First-principles data

a single gas-phase pair of neutral Ga and Se atoms (lowest electronic state found, relative to the separated-atom limit) was studied in scalar-relativistic PBE0 (remark: not checked against measurements), where its energy relative to the separated atoms at R = 0.25 Å equals 10683.0 eV, its energy relative to the separated atoms at R = 0.3 Å equals 7000.4 eV, its energy relative to the separated atoms at R = 0.35 Å equals 4624.4 eV, its energy relative to the separated atoms at R = 0.4 Å equals 3196.5 eV, its energy relative to the separated atoms at R = 0.45 Å equals 2296.7 eV and its energy relative to the separated atoms at R = 0.5 Å equals 1672.2 eV.
a single gas-phase pair of neutral Ne and Bi atoms (lowest electronic state found, relative to the separated-atom limit) was studied in scalar-relativistic r2SCAN (remark: not checked against measurements), where its energy relative to the separated atoms at R = 0.6 Å equals 723.5 eV, its energy relative to the separated atoms at R = 0.7 Å equals 430.5 eV and its energy relative to the separated atoms at R = 0.8 Å equals 269.4 eV.
Within scalar-relativistic Hartree-Fock, an isolated pair of neutral Tc and Tl atoms (lowest electronic state found, relative to the separate atoms) (remark: not checked against measurements; lacks spin-orbit coupling, which matters here) is found to have an energy relative to the separated atoms at R = 1.8 Å of 13.18 eV, an energy relative to the separated atoms at R = 2 Å of 5.996 eV, an energy relative to the separated atoms at R = 2.2 Å of 2.751 eV and an energy relative to the separated atoms at R = 2.4 Å of 1.294 eV.
an isolated pair of neutral Cl and Se atoms (lowest electronic state found, relative to the separate atoms) was studied in scalar-relativistic MP2 (remark: not checked against measurements), where its energy relative to the separated atoms at R = 1.5 Å equals 7.821 eV, its energy relative to the separated atoms at R = 1.6 Å equals 3.326 eV, its energy relative to the separated atoms at R = 1.8 Å equals -1.138 eV and its energy relative to the separated atoms at R = 2 Å equals -2.523 eV.
Within scalar-relativistic MP2, a single gas-phase pair of neutral Ar and Ta atoms (lowest electronic state found, relative to the separated-atom limit) (remark: not checked against measurements) is found to have an energy relative to the separated atoms at R = 0.9 Å of 217.7 eV.
Within scalar-relativistic Hartree-Fock, an isolated pair of neutral Ga and Y atoms (lowest electronic state found, relative to the separate atoms) (remark: not checked against measurements) is found to have an energy relative to the separated atoms at R = 1.3 Å of 44.28 eV, an energy relative to the separated atoms at R = 1.4 Å of 30.56 eV, an energy relative to the separated atoms at R = 1.5 Å of 21.36 eV, an energy relative to the separated atoms at R = 1.6 Å of 15.09 eV, an energy relative to the separated atoms at R = 1.8 Å of 7.496 eV and an energy relative to the separated atoms at R = 2 Å of 3.485 eV.
an isolated pair of neutral V and Ge atoms (lowest electronic state found, relative to the separate atoms) was studied in scalar-relativistic PBE0 (remark: not checked against measurements), where its energy relative to the separated atoms at R = 1.2 Å equals 40.10 eV, its energy relative to the separated atoms at R = 1.3 Å equals 25.40 eV, its energy relative to the separated atoms at R = 1.4 Å equals 16.01 eV, its energy relative to the separated atoms at R = 1.5 Å equals 9.608 eV, its energy relative to the separated atoms at R = 1.6 Å equals 5.424 eV and its energy relative to the separated atoms at R = 1.8 Å equals 0.953 eV.
a single gas-phase pair of neutral Fe and Kr atoms (lowest electronic state found, relative to the separated-atom limit) was studied in scalar-relativistic CCSD(T) (remark: not checked against measurements), where its energy relative to the separated atoms at R = 0.8 Å equals 301.9 eV, its energy relative to the separated atoms at R = 0.9 Å equals 181.0 eV, its energy relative to the separated atoms at R = 1 Å equals 114.0 eV, its energy relative to the separated atoms at R = 1.1 Å equals 73.07 eV, its energy relative to the separated atoms at R = 1.2 Å equals 48.01 eV and its energy relative to the separated atoms at R = 1.3 Å equals 31.91 eV.
Within scalar-relativistic r2SCAN, a single gas-phase pair of neutral Sc and Se atoms (lowest electronic state found, relative to the separated-atom limit) (remark: not checked against measurements) is found to have an energy relative to the separated atoms at R = 2 Å of -3.796 eV.
Within scalar-relativistic Hartree-Fock, a single gas-phase pair of neutral Zn and Se atoms (lowest electronic state found, relative to the separated-atom limit) (remark: not checked against measurements) is found to have an energy relative to the separated atoms at R = 1.2 Å of 41.52 eV, an energy relative to the separated atoms at R = 1.3 Å of 26.80 eV, an energy relative to the separated atoms at R = 1.4 Å of 17.26 eV, an energy relative to the separated atoms at R = 1.5 Å of 10.96 eV, an energy relative to the separated atoms at R = 1.6 Å of 6.794 eV and an energy relative to the separated atoms at R = 1.8 Å of 2.318 eV.
Within scalar-relativistic LDA, a single gas-phase pair of neutral H and Lu atoms (lowest electronic state found, relative to the separated-atom limit) (remark: not checked against measurements) is found to have an energy relative to the separated atoms at R = 0.07 Å of 7825.1 eV, an energy relative to the separated atoms at R = 0.1 Å of 4466.6 eV, an energy relative to the separated atoms at R = 0.125 Å of 3068.3 eV, an energy relative to the separated atoms at R = 0.15 Å of 2210.7 eV, an energy relative to the separated atoms at R = 0.2 Å of 1240.1 eV and an energy relative to the separated atoms at R = 0.25 Å of 749.8 eV.
a single gas-phase pair of neutral Si and Lu atoms (lowest electronic state found, relative to the separated-atom limit) was studied in scalar-relativistic Hartree-Fock (remark: not checked against measurements), where its energy relative to the separated atoms at R = 0.25 Å equals 9383.9 eV, its energy relative to the separated atoms at R = 0.3 Å equals 5935.8 eV, its energy relative to the separated atoms at R = 0.35 Å equals 3950.3 eV, its energy relative to the separated atoms at R = 0.4 Å equals 2743.1 eV, its energy relative to the separated atoms at R = 0.45 Å equals 1958.9 eV and its energy relative to the separated atoms at R = 0.5 Å equals 1419.1 eV.
Within scalar-relativistic r2SCAN, an isolated pair of neutral Cd and In atoms (lowest electronic state found, relative to the separate atoms) (remark: not checked against measurements) is found to have an energy relative to the separated atoms at R = 1.4 Å of 49.15 eV, an energy relative to the separated atoms at R = 1.5 Å of 32.28 eV, an energy relative to the separated atoms at R = 1.6 Å of 21.32 eV, an energy relative to the separated atoms at R = 1.8 Å of 9.160 eV, an energy relative to the separated atoms at R = 2 Å of 3.785 eV and an energy relative to the separated atoms at R = 2.2 Å of 1.353 eV.
Within scalar-relativistic Hartree-Fock, a single gas-phase pair of neutral Mg and Ni atoms (lowest electronic state found, relative to the separated-atom limit) (remark: not checked against measurements) is found to have an energy relative to the separated atoms at R = 1 Å of 55.14 eV, an energy relative to the separated atoms at R = 1.1 Å of 35.38 eV, an energy relative to the separated atoms at R = 1.2 Å of 23.76 eV, an energy relative to the separated atoms at R = 1.3 Å of 16.75 eV, an energy relative to the separated atoms at R = 1.4 Å of 12.35 eV and an energy relative to the separated atoms at R = 1.5 Å of 9.022 eV.
Within scalar-relativistic r2SCAN, a single gas-phase pair of neutral Cl and Te atoms (lowest electronic state found, relative to the separated-atom limit) (remark: not checked against measurements) is found to have an energy relative to the separated atoms at R = 0.25 Å of 9223.5 eV, an energy relative to the separated atoms at R = 0.3 Å of 6154.3 eV, an energy relative to the separated atoms at R = 0.35 Å of 4168.8 eV, an energy relative to the separated atoms at R = 0.4 Å of 2927.3 eV, an energy relative to the separated atoms at R = 0.45 Å of 2128.4 eV and an energy relative to the separated atoms at R = 0.5 Å of 1595.1 eV.
a single gas-phase pair of neutral P and Cr atoms (lowest electronic state found, relative to the separated-atom limit) was studied in scalar-relativistic PBE0 (remark: not checked against measurements), where its energy relative to the separated atoms at R = 1.8 Å equals -0.711 eV and its energy relative to the separated atoms at R = 2 Å equals -1.827 eV.